r2SCAN run on Mg2Cu2SnGe (magnesium copper tin germanide) (space group P-4m2) finished: E_f = -0.15 eV atom⁻¹
r2SCAN run on TmTc2 (space group P63/mmc) finished: E_f = -0.27 eV atom⁻¹
r2SCAN run on HfTi3N5 (space group Cm) finished: E_f = -1.73 eV atom⁻¹
HSE06+D3 run on BSe (space group R3m) finished: E_f = -0.23 eV atom⁻¹
r²SCAN+U run on zeta-V2O5 finished: E_f = -2.26 eV atom⁻¹; vs expt.: V2O5 (Pmmn): formation enthalpy -1558 kJ/mol (298 K)
rev-vdW-DF2 run on Nb2CSb (space group R3m) finished: E_f = -0.41 eV atom⁻¹
HSE06 run on ZnGaGeN3 (space group P21) finished: E_f = -0.35 eV atom⁻¹
r2SCAN run on Na8CaPd intermetallic (space group Cmcm) finished: E_f = -0.12 eV atom⁻¹
r2SCAN run on LuCo2Al3 intermetallic (space group P6/mmm) finished: E_f = -0.42 eV atom⁻¹
r2SCAN run on CaF2-type NiSi2 finished: E_f = -0.35 eV atom⁻¹; vs expt.: formation enthalpy -86.5 kJ/mol (298 K)
r²SCAN+rVV10 run on LiHoSe2 (lithium holmium selenide) (space group R-3m) finished: E_f = -1.96 eV atom⁻¹
r2SCAN run on La4COBr2 (space group P-3m1) finished: E_f = -1.68 eV atom⁻¹
r2SCAN run on InAlP2 (indium aluminum phosphide) (space group I212121) finished: E_f = -0.56 eV atom⁻¹
r2SCAN run on lambda-NdBO3 finished: E_f = -3.29 eV atom⁻¹
PBEsol run on Mo2BC (space group Cmcm) finished: E_f = -0.34 eV atom⁻¹
r²SCAN+rVV10 run on K4CaI6 (potassium calcium iodide) (space group R-3c) finished: E_f = -1.73 eV atom⁻¹